DFT results

When Ba6Sb2AsTe [P21/c] is calculated with r²SCAN+rVV10, the states at the Fermi level per eV per atom of its element (Te 5p) is 0.041.
We ran r2SCAN meta-GGA on ordered Mg0.2Zn0.8Ga [C2/m] and found that its states at the Fermi level per eV per atom of its element (Zn 3d) is 0.011, its states at the Fermi level per eV per atom of its element (Ga 4s) is 0.069 and its states at the Fermi level per eV per atom of its element (Ga 4p) is 0.27.
We ran r2SCAN meta-GGA on Ti2Sn [Cmcm] and found that its states at the Fermi level per eV per atom of its element (Ti 3d) is 0.88, its states at the Fermi level per eV per atom of its element (Sn 5s) is 0.004 and its states at the Fermi level per eV per atom of its element (Sn 5p) is 0.098.
When CuAuZn3 [Cmcm] is calculated with r2SCAN meta-GGA, the states at the Fermi level per eV per atom of its element (Cu 3d) is 0.065, the states at the Fermi level per eV per atom of its element (Au 5d) is 0.052 and the states at the Fermi level per eV per atom of its element (Zn 3d) is 0.005.
We ran r2SCAN meta-GGA on TiVCP [P-6m2] and found that its states at the Fermi level per eV per atom of its element (Ti 3d) is 0.34, its states at the Fermi level per eV per atom of its element (V 3d) is 0.84, its states at the Fermi level per eV per atom of its element (C 2p) is 0.036 and its states at the Fermi level per eV per atom of its element (P 3p) is 0.055.
When Hf6C5O [C2/m] is calculated with r2SCAN meta-GGA, the states at the Fermi level per eV per atom of its element (Hf 5d) is 0.26, the states at the Fermi level per eV per atom of its element (C 2p) is 0.10 and the states at the Fermi level per eV per atom of its element (O 2p) is 0.076.
When NbV2C [Cmcm] is calculated with r2SCAN meta-GGA, the states at the Fermi level per eV per atom of its element (Nb 4d) is 0.34, the states at the Fermi level per eV per atom of its element (V 3d) is 0.61 and the states at the Fermi level per eV per atom of its element (C 2p) is 0.043.
When ScCr2C2 [Fddd] is calculated with r2SCAN meta-GGA, the states at the Fermi level per eV per atom of its element (Sc 3d) is 0.34, the states at the Fermi level per eV per atom of its element (Cr 3d) is 0.74 and the states at the Fermi level per eV per atom of its element (C 2p) is 0.052.
When LiLaGe2 [Pnma] is calculated with r2SCAN meta-GGA, the states at the Fermi level per eV per atom of its element (La 5d) is 0.50, the states at the Fermi level per eV per atom of its element (La 4f) is 0.062, the states at the Fermi level per eV per atom of its element (Ge 4s) is 0.014 and the states at the Fermi level per eV per atom of its element (Ge 4p) is 0.16.
When La2PdGe [Amm2] is calculated with r2SCAN meta-GGA, the states at the Fermi level per eV per atom of its element (La 5d) is 0.27, the states at the Fermi level per eV per atom of its element (La 4f) is 0.051, the states at the Fermi level per eV per atom of its element (Pd 4d) is 0.081, the states at the Fermi level per eV per atom of its element (Ge 4s) is 0.013 and the states at the Fermi level per eV per atom of its element (Ge 4p) is 0.32.
We ran r2SCAN meta-GGA on ZrPdAl2 [Pnma] and found that its states at the Fermi level per eV per atom of its element (Zr 4d) is 0.37, its states at the Fermi level per eV per atom of its element (Pd 4d) is 0.057 and its states at the Fermi level per eV per atom of its element (Al 3p) is 0.075.
When Y5Pt2Bi [I4/mcm] is calculated with r2SCAN meta-GGA, the states at the Fermi level per eV per atom of its element (Y 4d) is 0.97, the states at the Fermi level per eV per atom of its element (Pt 5d) is 0.14, the states at the Fermi level per eV per atom of its element (Bi 6s) is 0.017 and the states at the Fermi level per eV per atom of its element (Bi 6p) is 0.15.
When Yb5Fe4Al17Si6 [P4/mmm] is calculated with r2SCAN meta-GGA, the states at the Fermi level per eV per atom of its element (Yb 5d) is 0.33, the states at the Fermi level per eV per atom of its element (Yb 4f) is 0.65, the states at the Fermi level per eV per atom of its element (Fe 3d) is 0.61, the states at the Fermi level per eV per atom of its element (Al 3p) is 0.18 and the states at the Fermi level per eV per atom of its element (Si 3p) is 0.18.
When CaAgZn2Ga2 [P-3m1] is calculated with r2SCAN meta-GGA, the states at the Fermi level per eV per atom of its element (Ca 3d) is 0.46, the states at the Fermi level per eV per atom of its element (Ag 4d) is 0.057, the states at the Fermi level per eV per atom of its element (Zn 3d) is 0.012, the states at the Fermi level per eV per atom of its element (Ga 4s) is 0.032 and the states at the Fermi level per eV per atom of its element (Ga 4p) is 0.48.
We ran r2SCAN meta-GGA on ScPt4Zn3 [I4/mmm] and found that its states at the Fermi level per eV per atom of its element (Sc 3d) is 0.44, its states at the Fermi level per eV per atom of its element (Pt 5d) is 0.13 and its states at the Fermi level per eV per atom of its element (Zn 3d) is 0.007.
When Hf2IrCu [P4/mmm] is calculated with r2SCAN meta-GGA, the states at the Fermi level per eV per atom of its element (Hf 5d) is 0.90, the states at the Fermi level per eV per atom of its element (Ir 5d) is 0.19 and the states at the Fermi level per eV per atom of its element (Cu 3d) is 0.23.
We ran r2SCAN meta-GGA on CaMgIn2 [Pnma] and found that its states at the Fermi level per eV per atom of its element (Ca 3d) is 0.36, its states at the Fermi level per eV per atom of its element (In 5s) is 0.090 and its states at the Fermi level per eV per atom of its element (In 5p) is 0.32.
We ran r2SCAN meta-GGA on Ti6Ga2C [P-62m] and found that its states at the Fermi level per eV per atom of its element (Ti 3d) is 0.72, its states at the Fermi level per eV per atom of its element (Ga 4s) is 0.008, its states at the Fermi level per eV per atom of its element (Ga 4p) is 0.14 and its states at the Fermi level per eV per atom of its element (C 2p) is 0.027.
When W3MoTe2Se2S4 [P3m1] is calculated with r²SCAN+rVV10, the states at the Fermi level per eV per atom of its element (W 5d) is 0.015, the states at the Fermi level per eV per atom of its element (Mo 4d) is 0.20, the states at the Fermi level per eV per atom of its element (Te 5s) is 0.00, the states at the Fermi level per eV per atom of its element (Te 5p) is 0.20, the states at the Fermi level per eV per atom of its element (Se 4p) is 0.00 and the states at the Fermi level per eV per atom of its element (S 3p) is 0.007.
When BaSrPt2As2 [P-3m1] is calculated with r²SCAN+rVV10, the states at the Fermi level per eV per atom of its element (Ba 5d) is 0.34, the states at the Fermi level per eV per atom of its element (Sr 4d) is 0.32, the states at the Fermi level per eV per atom of its element (Pt 5d) is 0.72, the states at the Fermi level per eV per atom of its element (As 4s) is 0.030 and the states at the Fermi level per eV per atom of its element (As 4p) is 0.93.
When ordered Ba0.5Sr1.5Pd [C2/m] is calculated with r²SCAN+rVV10, the states at the Fermi level per eV per atom of its element (Ba 5d) is 0.49, the states at the Fermi level per eV per atom of its element (Sr 4d) is 0.42 and the states at the Fermi level per eV per atom of its element (Pd 4d) is 0.063.
When ZrNi6In [P4/mmm] is calculated with r2SCAN meta-GGA, the states at the Fermi level per eV per atom of its element (Zr 4d) is 0.13, the states at the Fermi level per eV per atom of its element (Ni 3d) is 0.69, the states at the Fermi level per eV per atom of its element (In 5s) is 0.023 and the states at the Fermi level per eV per atom of its element (In 5p) is 0.086.
When Rh6In2N [Fm-3m] is calculated with r2SCAN meta-GGA, the states at the Fermi level per eV per atom of its element (Rh 4d) is 0.97, the states at the Fermi level per eV per atom of its element (In 5s) is 0.092, the states at the Fermi level per eV per atom of its element (In 5p) is 0.087 and the states at the Fermi level per eV per atom of its element (N 2p) is 0.12.
We ran r2SCAN meta-GGA on La2Y3Mg [P-1] and found that its states at the Fermi level per eV per atom of its element (La 5d) is 1.01, its states at the Fermi level per eV per atom of its element (La 4f) is 0.11 and its states at the Fermi level per eV per atom of its element (Y 4d) is 1.19.
We ran r²SCAN+rVV10 on La2ZnSb4 [P-4m2] and found that its states at the Fermi level per eV per atom of its element (La 5d) is 0.19, its states at the Fermi level per eV per atom of its element (La 4f) is 0.096, its states at the Fermi level per eV per atom of its element (Zn 3d) is 0.014, its states at the Fermi level per eV per atom of its element (Sb 5s) is 0.025 and its states at the Fermi level per eV per atom of its element (Sb 5p) is 0.45.
When ZrRh5As [P4/mmm] is calculated with r2SCAN meta-GGA, the states at the Fermi level per eV per atom of its element (Zr 4d) is 0.23, the states at the Fermi level per eV per atom of its element (Rh 4d) is 0.70, the states at the Fermi level per eV per atom of its element (As 4s) is 0.063 and the states at the Fermi level per eV per atom of its element (As 4p) is 0.14.
When Sr2AgIn7 [P-4m2] is calculated with r2SCAN meta-GGA, the states at the Fermi level per eV per atom of its element (Sr 4d) is 0.25, the states at the Fermi level per eV per atom of its element (Ag 4d) is 0.044, the states at the Fermi level per eV per atom of its element (In 5s) is 0.041 and the states at the Fermi level per eV per atom of its element (In 5p) is 0.22.
We ran r²SCAN+rVV10 on NiGe4 [P4/mmm] and found that its states at the Fermi level per eV per atom of its element (Ni 3d) is 0.43, its states at the Fermi level per eV per atom of its element (Ge 4s) is 0.079 and its states at the Fermi level per eV per atom of its element (Ge 4p) is 0.24.
We ran r2SCAN meta-GGA on La2Ir2Si [C2/c] and found that its states at the Fermi level per eV per atom of its element (La 5d) is 0.69, its states at the Fermi level per eV per atom of its element (La 4f) is 0.077, its states at the Fermi level per eV per atom of its element (Ir 5d) is 0.31 and its states at the Fermi level per eV per atom of its element (Si 3p) is 0.37.
When Ni2IrGa3 [P4/mmm] is calculated with r2SCAN meta-GGA, the states at the Fermi level per eV per atom of its element (Ni 3d) is 0.49, the states at the Fermi level per eV per atom of its element (Ir 5d) is 0.28, the states at the Fermi level per eV per atom of its element (Ga 4s) is 0.039 and the states at the Fermi level per eV per atom of its element (Ga 4p) is 0.18.
We ran r2SCAN meta-GGA on VNi14Sn [P4/mmm] and found that its states at the Fermi level per eV per atom of its element (V 3d) is 1.12, its states at the Fermi level per eV per atom of its element (Ni 3d) is 1.14, its states at the Fermi level per eV per atom of its element (Sn 5s) is 0.022 and its states at the Fermi level per eV per atom of its element (Sn 5p) is 0.29.
When TaCrMnGa [F-43m] is calculated with r2SCAN meta-GGA, the states at the Fermi level per eV per atom of its element (Ta 5d) is 0.023, the states at the Fermi level per eV per atom of its element (Cr 3d) is 0.028, the states at the Fermi level per eV per atom of its element (Mn 3d) is 0.058, the states at the Fermi level per eV per atom of its element (Ga 4s) is 0.002 and the states at the Fermi level per eV per atom of its element (Ga 4p) is 0.004.